{"formula": "KHgF2", "sg": "I4/mmm, no. 139", "xc": "r²SCAN", "magnetic moment per atom [μB/atom]": 0.00}